Crystal  Symmetry  Functional  Near-Fermi-level density of states (DOS, window half-width ≈ 0.2 eV) [states/eV per atom]  Mean carrier speed at the Fermi energy [10⁵ m/s]  Hill shear modulus [GPa]  Polycrystalline Young's modulus (Hill) [GPa]  Single-crystal elastic constant C11 [GPa]  Single-crystal elastic constant C12 [GPa]
tetragonal Sc2IrPd  P4/mmm, No. 123  HSE06 hybrid DFT  0.336  7.226  59.91  157.9  242.6  78.43